Simulation summary

InGaS2, lead substitutional on gallium in a sheet, substitution level 1/9; LDA (remark: doubtful); electron work function 5.4 eV
cuprostibite (dicopper antimonide), (001) facet, slab thickness = 18.5 Å; PBE; electron work function 4.5 eV
C49 zirconium disilicide (001) surface, slab thickness = 9.1 Å; PBEsol; electron work function 4.4 eV; vs observed: ZrSi2 (Cmcm): work function 3.9 eV
MoSi2-type AlAu2 (space group I4/mmm), (001) surface, 13.1 Å film; r2SCAN; electron work function 4.8 eV
ScAu2 (100) surface (space group I4/mmm), slab thickness = 8.8 Å; PBEsol; electron work function 4.0 eV
tantalum(IV) carbide (110) surface (space group F-43m), slab thickness = 17.0 Å; r2SCAN+rVV10; electron work function 4.2 eV; vs observed: TaC (Fm-3m): work function 3.93 eV (298 K)
TiTaGe2Si2 (100) surface (space group C2), slab thickness = 10.6 Å; PBEsol; electron work function 4.4 eV
ScCu3 (100) surface (space group I4/mmm), slab thickness = 7.9 Å; PBEsol; electron work function 3.9 eV
PtNiGe2 (010) surface (space group Pmc21), slab thickness = 12.1 Å; PBEsol; electron work function 4.7 eV
Zr2Ga (101) surface (space group I4/mcm), slab thickness = 10.5 Å; PBEsol; electron work function 3.7 eV
B1 lutetium monoselenide (110) surface, slab thickness = 9.8 Å; PBEsol; electron work function 3.4 eV
TaSnSe4 (space group P2/m), 2D sheet, 2 ML; PBE+D3(BJ); electron work function 5.3 eV